Crystal & Space group & System & Method & Remark & Result \\
\hline
Hg$_2$STe & R3m & - & PBEsol & without LO-TO splitting & highest-frequency Γ mode without LO–TO splitting 239 cm^-1 \\
AuCuSn2 & Pnnm & +3% biaxial strain in the (100) plane, other dimensions held & PBE+D3(BJ) & - & density of states within about 0.2 eV of the Fermi energy 0.350 states/eV per atom; strain energy 21.53 meV atom⁻¹; mean in-plane normal stress in the tension-positive convention 5.004 GPa \\
scandium gallium aluminum nitride ScGaAlN$_3$ & I4mm & under biaxial strain of -3% in the (001) plane, other dimensions fixed & LDA & doubtful & electron band mass 0.17 m_0 \\
alpha-CsPbBr$_3$ & - & - & PBEsol & - & Poisson's ratio (Hill) 0.318; longitudinal sound velocity v$_l$ (polycrystalline) 2.627 km/s; transverse elastic wave velocity in the polycrystal 1.357 km/s; Debye temperature from elastic constants 131.6 K \\